A substitutional La impurity at the Si site ($\mathrm{La_{Si}}$) in 4H-silicon carbide (4H polytype, quasi-cubic Si site, q = 0, spin moment 1 μ$_{B}$) was studied in DFT (PBEsol) (remark: from a small supercell, whose images affect the defect strongly), where its nearest-neighbor La–C distance equals 2.27 Å and its lanthanum–carbon separation for the 2nd through 4th closest neighboring carbon atoms equals 2.30 Å.
An added O atom (bonded to 2 Si at 1.60 to 1.61 Å with an angle of 160°; 2.2 Å into the amorphous SiO2 from the interface) at a Si dangling bond (backed by two O and one Si) with added O (charge -1; 1.8 Å into the amorphous SiO2 from the interface) in a stack of SiO$_{2}$ film on the Si(110) substrate was studied in PBEsol ΔSCF on HSE06 geometries (remark: atoms' shifts narrowly missed their lab check; one small model of the interface), where its O 1s XPS peak shift toward higher binding energy from the average position inside the amorphous SiO$_{2}$ before the defect is introduced equals -0.96 eV, its initial-state component of the O 1s binding-energy shift, referenced to the average peak position inside the pristine a-SiO$_{2}$ equals -0.53 eV and its ΔBE(O 1s), final-state component, w.r.t. avg. BE inside defect-free a-SiO$_{2}$ equals -0.43 eV.
Within DFT (PBEsol), CoPtO2 (R-3m) (remark: not checked against measurements) is found to have a squared Drude plasma frequency (ħω_p)² along a of 32.0 eV² and a c-axis Drude plasma energy squared of 0.0147 eV².
Within optB88-vdW//rev-vdW-DF2, formation of cyclo[C(CH$_{2}$CH$_{3}$)(O)CHCCHCH]* and H* from cyclo[C(CH$_{2}$CH$_{3}$)(O)CHCHCHCH]* on the Ir(100) facet (remark: not checked against measurements) is found to have a reaction energy E$_{rxn}$, non-interacting separate adsorbates of 0.41 eV.
Within DFT (r2SCAN), a freestanding (10$\bar{1}$0) thin film (t = 1.17 nm) of ruthenium (P6$_{3}$/mmc, no. 194) (10-atomic-layer film, two Ru-terminated surfaces, each with a first interlayer distance of 0.78 Å as cleaved, 8.7 F adatoms per nm² in an ordered array on the upper one) (remark: magnetic here, unlike the bulk, perhaps spuriously) is found to have a relaxed interlayer spacing d_1,2 (layers numbered from the top) of 0.881 Å, a relaxed interlayer spacing d_2,3 (layers numbered from the top) of 1.470 Å and a relaxed interlayer spacing d_3,4 (layers numbered from the top) of 0.782 Å.
A Ga atom (bonded to 4 O; 2.90 Å from the defect) at an O vacancy holding two H (charge 0; as two H on metals; the missing O was bonded to 3 Ga; nearest metals Ga at 1.9 Å, Ga at 2.3 Å, Ga at 2.4 Å, Ga at 2.9 Å and Ga at 3.0 Å) in amorphous In-Ga oxide (In:Ga = 1:2) was studied in DFT (r2SCAN) (remark: such values missed their lab check; a learned potential made the glass), where its ⁷¹Ga NMR quadrupolar coupling parameter C_Q equals 20.6 MHz and its EFG tensor asymmetry equals 0.89.
Within DFT (r2SCAN), a B interstitial ($\mathrm{B_{i}}$) in c-boron nitride (charge +3, Td symmetry, atom: the defect's B, with 4 N and 6 B as neighbours) is found to have an on-site force constant along the stiffest axis (all other atoms fixed) of 26.6 eV/Å², a second-largest eigenvalue of the single-atom Hessian (all other atoms frozen) of 26.2 eV/Å² and a smallest eigenvalue of the on-site force-constant matrix with all other atoms held fixed of 25.8 eV/Å².
the GeH$_{2}$(OH)-SiH$_{3}$ cluster (model of SiGe) at the intermediate of its aqueous Ge-Si bond cleavage by water with help from H$_{3}$PO$_{4}$ (3 further explicit waters, etchant at 1 mol/L, direct path with no adduct; at this point: with the bond broken and a new group on the center) was studied in ωB97M-V/SMD//B3LYP-D4, where its partial charge on the central Ge from IAO population analysis equals 1.19 e and its charge of the departing Si atom in the intrinsic atomic orbital basis equals -0.17 e.
Within r2SCAN+rVV10, a surface W atom (bonded to O and 10 W, and to O of the adsorbate; 1.2 Å below the adsorbate-free surface's top heavy atom) beside the adsorbed product of the step MeOH → OMe* + H* (MeOH dissociates at a bond to H) on (110) surface of tungsten with a 2×1 superstructure of oxygen in threefold hollows at half-monolayer coverage (θ = 0.88 nm⁻²) (remark: the product may have lower forms) is found to have a W–O bond length of 2.06 Å, a shortest W–W bond length of 2.65 Å, a maximum bond distance r$_{max}$(W–W) of 3.16 Å and a surface–adsorbate W–O bond length of 2.08 Å.
Within harmonic transition-state theory on RPBE//rev-vdW-DF2, the reaction Zn(C2H5)F* → Zn(C2H5)* + F* on Pt(111) is found to have a log10 of the forward rate coefficient in s⁻¹ at 200 °C of 10.7, a log10 of the forward rate coefficient in s⁻¹ at 300 °C of 11.0, a log10 of the forward rate coefficient in s⁻¹ at 400 °C of 11.3, a lg(k$_{rev}$/s⁻¹) at 300 °C, site-normalised, unit coverages of 12.2 and a log10 of the probability of reaction per surface impingement from the gas at 300 °C of -3.8.
Within hybrid DFT (HSE06), N on Si's site with added H near the interface of Si4O5N2 on Si(001) (2.1 Å into the Si from interface 1) (remark: one site in one model; the defect moves or rebonds away from this site; its rebonding leaves an atom further out short of a bond; its depth differs with its charge) is found to have a total spin magnetization in charge state -1 of 1 μ_B and a largest local magnetic moment by Hirshfeld analysis, on Si, charge state -1 of 0.20 μ_B.
Within r2SCAN+rVV10 + transition-state theory with a kT/h prefactor, a regular Si-O bond near the interface of Al2O3 on Si(001) (0.0 Å into the Si from interface 1, the upper (001) face of Si against Al2O3, total charge 0, reaction: Si-O + HF → Si-F + H-O) (remark: one path at one site in one model; not checked against measurements) is found to have a log10 k$_{f}$ (k$_{f}$ in s⁻¹, ZPE-corrected) at 125 °C of -15.9, a log10 k$_{f}$ (k$_{f}$ in s⁻¹, ZPE-corrected) at 400 °C of -3.9, a log10(k$_{rev}$/s⁻¹) with zero-point energy correction at 125 °C of 1.6 and a log10(k$_{rev}$/s⁻¹) with zero-point energy correction at 400 °C of 6.4.
Within spin-polarized r2SCAN+rVV10 on geometries relaxed without spin, a shorted ferroelectric capacitor of (001)-oriented ZrO$_{2}$ (space group Pca2_1) with VO$_{2}$-terminated SrVO$_{3}$(001) electrodes (t = 8 cation planes, cubic perovskite SrVO$_{3}$ electrode adopting the film lattice, abrupt interfaces, monodomain, P counted from cubic fluorite) (remark: the same calculation in HSE06 missed its lab check; the electrode is strained by up to 6.3%; an electrode reconstructed; sensitive to spin) is found to have a p-type SBH (polarization into the interface) of 1.26 eV.
gaseous CrS2 (name: chromium disulfide) was studied in G0W0@ωB97X-D3(BJ)//ωB97X-D3(BJ) (remark: not checked against measurements; spin-contaminated), where its electron binding energy of occupied level 7, numbered downward from the highest with degenerate levels taken together equals 10.6 eV, its electron binding energy of occupied level 8, numbered downward from the highest with degenerate levels taken together equals 10.7 eV, its electron binding energy of occupied level 9, numbered downward from the highest with degenerate levels taken together equals 10.8 eV, its electron binding energy of occupied level 10, numbered downward from the highest with degenerate levels taken together equals 10.9 eV, its electron binding energy of occupied level 11, numbered downward from the highest with degenerate levels taken together equals 11.0 eV and its electron binding energy of occupied level 12, numbered downward from the highest with degenerate levels taken together equals 11.3 eV.
Within ωB97M-V//r2SCAN+rVV10, the ligand transfer Cl* + HBr → Br* + HCl, which hands Br to a top Hf atom (originally bonded to 4 O and 3 Cl) on chlorinated monoclinic HfO2(-111), with 9.2 Cl per nm² (1.31 nm² cell) (remark: r2SCAN+rVV10 missed its lab check on barriers; a far lower form of the product probably exists; a lower path may exist; includes the strain of a crowded layer) is found to have an activation energy of the reverse reaction, measured from the adsorbed products of 1.72 eV.
A Zn atom (bonded to 4 O; 3.21 Å from the defect) at an O vacancy (charge 0; the missing O was bonded to 4 Zn; nearest metals Zn at 1.7 Å, Zn at 1.8 Å, Zn at 1.9 Å, Zn at 2.1 Å and Zn at 3.2 Å) in amorphous In-Zn mixed oxide with a molar In-to-Zn ratio of 1:5 was studied in LAK on r2SCAN geometries (remark: such values missed their lab check; a learned potential made the glass; it may ionize in a larger cell), where its zinc-67 quadrupolar coupling C_Q equals -14.0 MHz.